First-principles data

Calculations on Ba₂ZrPbO₆ (No. 123) with HSE06@PBE yield a calculated band gap of 3.25 eV. Calculations on TiSi₅C₆ (No. 156) with DFT-LDA yield a calculated band gap of 0.90 eV. Calculations on ordered Hf₀.₅Zr₀.₅O₂ (No. 115) (+0.8% [110] uniaxial strain) with HSE06@PBE yield a calculated band gap of 6.22 eV. With DFT-LDA, we obtain for Zn₇S₆Se (No. 160) a calculated band gap of 1.52 eV. Calculations on PbGeP₂ (No. 156) (lattice parameters set to PbSiP₂ values) with B3PW91 (remark: doubtful: the step to a band edge, which was taken from another method's bands, may not hold here) yield a calculated band gap of 0.48 eV. With HSE06@PBE, we obtain for SiH (No. 164) (ε_biax = -3% in the (0001) plane, all other strains zero) a calculated band gap of 2.59 eV. With HSE06 hybrid DFT, we obtain for ScAlO3 (R3c) a calculated band gap of 6.70 eV. Experimentally, HfO2 (phase not stated) has a band gap of 5.78 eV. Calculations on rutile HfO2 (P42/mnm) with TPSS yield a calculated band gap of 4.10 eV.